DFT results

Calculations on ZrO(SeO4) [C2/c] with r2SCAN+SOC yield a VB spin splitting of 0.00 meV, a k-linear spin-splitting coefficient of the valence band of 0.00 eV Å, a spin-orbit-induced spin splitting in the conduction band of 0.00 meV and a linear spin-splitting coefficient of the conduction band of 0.00 eV Å.